{"compound": "SiH adsorbed on Si-terminated C54-TiSi2(111)", "method": "rev-vdW-DF2", "remark": "this method missed its lab check", "reaction energy of formation from gaseous SiH4 and gaseous H2 [eV]": -0.17}
{"compound": "AlH(iPr-amd) adsorbed on Al/Ni-terminated NiAl(110)", "system": "iPr-amd: N,N'-diisopropylacetamidinate", "method": "r2SCAN+rVV10//rev-vdW-DF2", "remark": "the same calculation in rev-vdW-DF2 missed its lab check", "formation energy taking Al(s), CH4(g), NH3(g) and H2(g) as the reference states [eV]": 4.68}
{"compound": "SiCH2CHCH2 adsorbed on Si-terminated NiSi2(111)", "method": "optB88-vdW//rev-vdW-DF2", "remark": "the same calculation in rev-vdW-DF2 missed its lab check", "formation energy w.r.t. CH4(g) + SiH4(g) + H2(g) [eV]": 2.15}
{"compound": "single N-for-O substitution in an amorphous InGaZnO4 model obtained by cooling at 3 K ps⁻¹", "system": "O site originally coordinated by two Ga (1.84, 1.86 Å) and one In (2.20 Å), Fermi level at the CBM, referenced to ½N2 and ½O2", "method": "r2SCAN", "remark": "a learned potential made the glass; not checked against measurements, and a related check on crystals missed; a single hole may be bound too weakly; one site in one model", "E_form, charge state 0 [eV]": 4.59}
{"compound": "oxygen vacancy near the a-SiO2/a-InGaZnO4 interface (model 2)", "system": "d = 2.9 Å from interface 1 into a-SiO2, local coordination 2 × Si, E_F = E_V (a-InGaZnO4), μ ref. O2 molecule", "method": "HISS", "remark": "one site in one model; includes a wider rearrangement of the stack; not converged with the cell's size; not checked against measurements", "E_form(q = +2) [eV]": -1.84}
{"compound": "F interstitial in amorphous In-Ga-Zn-O (In:Ga:Zn = 5:1:3)", "system": "site where it relaxes to a fluoride ion in the -1 charge state, F coordinated to In (2.14 Å) and Zn (2.21 Å), Fermi level at the CBM, relative to ½F2", "method": "r2SCAN", "remark": "a learned potential made the glass; not checked against measurements; one site in one model", "E_form, charge state -1 [eV]": -2.87}
{"compound": "single H2O inserted into amorphous In-Ga-Zn oxide (2:1:3 cation ratio) as an intact molecule or an OH pair", "system": "mean over sites beside voids, Fermi level at the conduction band minimum, against water vapour", "method": "HSE06", "remark": "a learned potential made the glass; not checked against measurements, and a related check on crystals missed; without dispersion", "formation energy (charge 0, as two hydroxyls) [eV]": -0.96, "formation energy (charge 0, as a whole molecule) [eV]": -0.17}
{"compound": "adsorbed BOC(CH3)(CHC(CH3)(O)) on Co(0001)", "method": "rev-vdW-DF2", "remark": "this method missed its lab check; some starts fell apart, so it may be short-lived", "ΔE_form (ref. BH3(g), H2O(g), CH4(g), H2(g)) [eV]": 2.80}
{"compound": "BC adsorbed on Si-terminated Mo3Si(110)", "method": "RPBE//rev-vdW-DF2", "remark": "the same calculation in rev-vdW-DF2 missed its lab check", "formation energy w.r.t. BH3(g) + CH4(g) + H2(g) [eV]": 1.32}
{"compound": "Ti(N(CH3)2)2(CH3)Cl adsorbed on Al-terminated γ-TiAl(110)", "method": "RPBE//rev-vdW-DF2", "remark": "the same calculation in rev-vdW-DF2 missed its lab check", "ΔE_form, energy zero set by solid Ti and CH4, NH3, HCl and H2 gases [eV]": 2.81}
{"compound": "CH3C(C)CH3 adsorbate on Ni(111)", "method": "RPBE//rev-vdW-DF2", "remark": "the same calculation in rev-vdW-DF2 missed its lab check", "reaction energy of formation from gaseous CH4 and gaseous H2 [eV]": 4.18}
{"compound": "cyclic adsorbate cyclo[CH2CH2CH2CH2CH2CH] on a Mo(110) slab", "method": "RPBE//rev-vdW-DF2", "remark": "the same calculation in rev-vdW-DF2 missed its lab check", "reaction energy of formation from gaseous CH4 and gaseous H2 [eV]": 5.52}
{"compound": "atomic Al adsorbed on Al-terminated RuAl(100)", "method": "r2SCAN+rVV10//rev-vdW-DF2", "remark": "the same calculation in rev-vdW-DF2 missed its lab check", "formation energy with respect to Al(s) [eV]": 1.05}
{"compound": "O interstitial in amorphous In-Ga-Zn-O (In:Ga:Zn = 4:1:1)", "system": "at a site where it rests at charge 0 as a peroxide ion, with O bonded to In at 2.32 Å, In at 2.35 Å, Zn at 2.49 Å, and O bonded to In at 2.24 Å, In at 2.27 Å, In at 2.62 Å, Fermi level at the conduction band minimum, against ½O2", "method": "HISS", "remark": "a learned potential made the glass; not checked against measurements, and a related check on crystals missed; one site in one model; includes a lasting rearrangement of the glass", "E_form, charge state 0 [eV]": 0.47, "E_form, charge state -2 [eV]": -1.76}
{"compound": "F interstitial in amorphous In-Ga-Zn-O (In:Ga:Zn = 3:1:2)", "system": "fluoride site in the -1 state, F bound to 3 In (2.26, 2.27, 2.48 Å), E_F at the CB edge, vs. ½F2", "method": "r2SCAN", "remark": "a learned potential made the glass; not checked against measurements; one site in one model; includes a lasting rearrangement of the glass", "E_form, charge state -1 [eV]": -2.84}
{"compound": "CH3NC adsorbate on Ru(0001)", "method": "optB88-vdW//rev-vdW-DF2", "remark": "the same calculation in rev-vdW-DF2 missed its lab check", "formation energy w.r.t. CH4(g) + NH3(g) + H2(g) [eV]": 1.92}